DFT results

Within ωB97M-V/SMD//B3LYP-D4, H3PO4-assisted hydrolysis of the Si–N bond in the silicon nitride cluster model Si(OH)3-NH2 in aqueous solution (3 further explicit waters, etchant at 1 mol/L, associative path) (remark: this method missed its lab check; the change with temperature is unreliable; another of the molecules may react from a side branch more easily; ωB97M-V's Si-N barriers are far below those from measured etch rates) is found to have a Δ‡G at 80 °C (greatest increase from the reactants or any preceding local minimum) of 32.9 kJ mol⁻¹, a per-bond log10 TST rate (rate in s⁻¹) for 1 M etchant at T = 80 °C of 8.0 and a Δ‡G at 160 °C (greatest increase from the reactants or any preceding local minimum) of 50.2 kJ mol⁻¹.

Within ωB97M-V/SMD//B3LYP-D4, the aqueous cleavage of the Si-Si bond of SiH(OSiH3)2-SiH3 (a cluster model of silicon's native oxide) by OH⁻ with N(CH3)4⁺ (3 further explicit waters, etchant at 1 mol/L, its parts already together, associative path) (remark: this method missed its lab check; the change with temperature is unreliable) is found to have a Δ‡G at 80 °C (greatest increase from the reactants or any preceding local minimum) of 40.7 kJ mol⁻¹ and a decadic logarithm of the Eyring–Polanyi rate per bond in s⁻¹ at 80 °C with the pre-formed etchant complex at 1 mol dm⁻³ of 6.8.

Within ωB97M-V/SMD//B3LYP-D4, the aqueous cleavage of the Si-Ge bond of Si(GeH3)2(OH)-GeH3 (a cluster model of SiGe) by water (helped by NH3) (3 further explicit waters, etchant at 1 mol/L, direct path with no adduct) (remark: this method missed its lab check; the change with temperature is unreliable; ωB97M-V's barriers for Ge and SiGe are far above those from measured etch rates) is found to have a Δ‡G at 80 °C (greatest increase from the reactants or any preceding local minimum) of 67.2 kJ mol⁻¹ and a per-bond log10 TST rate (rate in s⁻¹) for 1 M etchant at T = 80 °C of 2.9.

the aqueous cleavage of the Si-N bond of Si(OSiH3)2(NH2)-NHSiH3 (a cluster model of silicon oxynitride) by HO2⁻ (keeping its O-O bond) (3 further explicit waters, etchant at 1 mol/L, associative path) was studied in ωB97M-V/SMD//B3LYP-D4 (remark: this method missed its lab check; the change with temperature is unreliable; probably overstates the barrier, as another protonated group would leave first; ωB97M-V's Si-N barriers are far below those from measured etch rates), where its Gibbs free energy barrier at 80 °C (largest rise from the reactants or any preceding minimum, including off-path minima) equals 49.3 kJ mol⁻¹ and its per-bond log10 TST rate (rate in s⁻¹) for 1 M etchant at T = 80 °C equals 5.6.